Computed values

- rhombohedral CdIn4P4S (space group R3m, rhombohedral): r²SCAN+rVV10 hole effective mass in the heaviest direction 20.13 mₑ, energy separation between the highest and second-highest valence bands at the VBM k-point 0.00 eV, minimum splitting between the top two valence bands near the VBM 0.00 eV, energy separation between the VBM and the opposite-spin valence band edge 0.00 eV
- hexagonal ScAlCO (space group P63mc, hexagonal): r2SCAN meta-GGA hole effective mass in the heaviest direction 3.86 mₑ, energy separation between the highest and second-highest valence bands at the VBM k-point 0.00 eV, minimum splitting between the top two valence bands near the VBM 0.00 eV, energy separation between the VBM and the opposite-spin valence band edge 0.00 eV